{"compound": "LiCuIn2Te4", "space_group": "I-4", "method": "DD-r²SCANH with spin-orbit coupling", "DD-r2SCANH minimum direct gap minus fundamental gap [eV]": 0.00}